compound  space group  case  theory  remark  result
La4O4TeS  Cmmm, orthorhombic  (100)-plane biaxial strain: +0.8%  r²SCAN  without LO-TO splitting  highest optical phonon frequency at Γ 531 1/cm
L12 InPt3  Pm-3m, cubic  +2.25% axial strain along [111] at fixed cross-section  PET-OMAD-S (machine-learned potential)  without LO-TO splitting  highest optical phonon frequency at Γ 177 1/cm
TlCdAs3O6  R3, rhombohedral  -  DFT-LDA  -  computed E_gap 2.37 eV
MnGaGe  P4/nmm  -1.2% biaxial strain in the (100) plane  r²SCAN  -  average volume per atom 15.5 Å³/atom
ScK2CsP2O8  P-3m1, trigonal  -1.2% uniaxial strain parallel to [11-20]  DFT-LDA  -  computed E_gap 4.10 eV
WHfK2O6  Fm-3m, cubic  -  GGA-PBEsol  -  static k value 67.1
NaCl-type stannous selenide  -  -1.5% uniaxial strain parallel to [111]  r²SCAN  -  strain energy per atom 0.990 meV per atom; uniaxial normal stress (compression negative) -0.766 GPa
Zn4CdMgS6  P3m1, trigonal  -  TASK  -  electron effective mass 0.27 m0